Calculated properties

crystal	symmetry	case	theory	remark	result
RhIr3Y2	No. 166	-	r2SCAN	-	electronic DOS in a window of about ±0.4 eV centered on the Fermi energy 0.680 states/eV per atom; VRH shear modulus G 84.51 GPa; E_VRH 222.4 GPa; C11 328.9 GPa; C12 156.5 GPa; C13 128.9 GPa
Ba4NiSbO8	P2/m	Sr substituting for Ba (site 2 of 2), 1 in 8	PBEsol+DMFT	-	largest long-lived d-shell local moment in the paramagnetic state 1.045 Bohr magnetons; largest unscreened (instantaneous) d-shell local moment 1.385 Bohr magnetons
CrMnSb2O8	Cmmm	(100) surface, 9.6 Å film	PBEsol	not the ground state; doubtful: this method may have relaxed the cell to another structure than the given one	electronic DOS in a window of about ±0.2 eV centered on the Fermi energy 0.177 states/eV per atom; spin polarization near the Fermi level 85.80 %; largest atomic spin magnetic moment 2.757 Bohr magnetons
Pd4NiCu2	No. 12	-	PBEsol	-	magnetization M 0.19 Bohr magnetons per atom
Al3NP2	No. 156	neutral Va(Al) center (site 6 of 6), relative to the pure elements, supercell of 48 atoms	PET-OMat-S (machine-learned potential)	-	E_form 5.11 eV
Zn2CdHgTe4	I-42m	-	Stillinger-Weber (force field)	-	average volume per atom 31.0 Å³ per atom
Pt6TiMg	No. 123	neutral Pt(Mg) center, 32-atom supercell	OFR2	-	electronic DOS in a window of about ±0.4 eV centered on the Fermi energy 0.735 states/eV per atom
ZnSc6Se5	No. 12	(010)-oriented surface, 5.7 Å thick film	r2SCAN	-	electronic DOS in a window of about ±0.2 eV centered on the Fermi energy 0.574 states/eV per atom
RhVSb	No. 216	-	r2SCAN	-	magnetization M 0.33 Bohr magnetons per atom
SnCuPd2	No. 123	-	TM	-	electronic DOS in a window of about ±0.4 eV centered on the Fermi energy 0.396 states/eV per atom
MgB2	-	film with its surfaces parallel to the (10-11) planes, thickness ~11 Å, Al replacing the outermost Mg atoms	LDA	-	electronic DOS in a window of about ±0.2 eV centered on the Fermi energy 0.248 states/eV per atom
LaYO3	C2/m	-	PBEsol	-	transverse elastic wave velocity in the polycrystal 2.751 km/s; Debye temperature ΘD from the average sound velocity 375.4 K
Ti5Sb	Cmmm	-	r2SCAN	-	a-axis lattice constant 4.039 Å; b 13.18 Å; lattice parameter c 3.988 Å; calculated density 5.651 g/cm3; average nearest-neighbor distance 2.838 Å; shortest interatomic distance 2.838 Å
Ti2HfSiO8	No. 35	-	r2SCAN	-	average volume per atom 10.2 Å³ per atom
Cu2NiMn	No. 119	(100)-oriented surface, 5.4 Å thick film	r2SCAN	-	surface energy 1.94 J m⁻²
ordered Zr0.5Ti0.5O2	No. 51	-	MACE-MPA-0 (machine-learned potential)	-	average volume per atom 12.1 Å³ per atom